Simulation summary

* Cs2RbPa2O7 (I4/mmm): DFT (r2SCAN) ε_2^inter(0.5 eV) 12, ε_2^inter(0.75 eV) 3.6, ε_2^inter(1 eV) 1.9, ε_2^inter(1.25 eV) 0.76, ε_2^inter(1.5 eV) 1.1, ε_2^inter(2 eV) 0.85